Simulation summary

| Compound | Space group | Functional | Remark | Heat of formation [eV atom⁻¹] |
|---|---|---|---|---|
| Ga2HfIn3Pd6 | Cmmm | LDA | doubtful: it includes the strain energy of another functional's geometry | -0.61 |
| LaAuGa2 | R-3m | AM05 | - | -0.67 |
| Sr2BrCl3 | P-4m2 | r2SCAN | - | -2.75 |
| hexagonal antiperovskite Ba3NSb | - | rev-vdW-DF2 | - | -0.96 |
| InYBr6 | C2 | SCAN+rVV10 | - | -1.74 |
| TiTaW6 | Amm2 | SevenNet-0 (machine-learned potential) | - | -0.20 |
| Cu2SiSe3 | Cmc2_1 | PBEsol | - | -0.27 |
| GaGeSb | P-3m1 | MS1 | - | -0.02 |
| TaW7 | P4/mmm | SCAN | doubtful: it includes the strain energy of another functional's geometry | -0.04 |
| FeRuBaS6 | P-6m2 | LDA | - | -0.93 |
| TaRb3Te2Po2 | Fmm2 | PET-MAD-S 1.6 (machine-learned potential) | - | -0.86 |
| Ir2YMg2 | I4/mmm | PBEsol | - | -0.34 |
| MgSrCs2Br6 | Fm-3m | MS0 | - | -2.05 |
| Au2RbCs | P4/mmm | PET-OMAD-S (machine-learned potential) | - | -0.13 |
| NbV2Mn3Al6 | Imm2 | r2SCAN | - | -0.20 |
| Al8AuPt3 | Pm-3m | OFR2 | - | -0.81 |
| RuLaP | P4/nmm | GAM | - | -0.85 |
| Zn2CdMg2S5 | I-4m2 | PET-MAD-S 1.6+D3(BJ) (machine-learned potential) | - | -1.27 |
| Al5InP6 | C222 | optPBE-vdW | - | -0.64 |
| Pb3PtLa2 | Imm2 | LDA | doubtful: it includes the strain energy of another functional's geometry | -0.48 |
| InBPSb | R3m | MACE-MPA-0 (machine-learned potential) | - | 0.27 |
| AuYNa2I5Br | P1 | TM | doubtful: it includes the strain energy of another functional's geometry | -1.28 |
| Hg2SnRb2Te4 | C2/m | r2SCAN | - | -0.61 |
| PtCo3Si4 | R3 | LDA | - | -0.64 |